Computed values

- adsorbed Mo(CO)6 on alpha-cristobalite SiO2(101), 4.9 single SiOH/nm², adsorbed without dissociation, 0.61/nm²: RPA@PBEsol//r²SCAN+rVV10 (remark: not checked against measurements) E_ads (negative for stable adsorption) -0.42 eV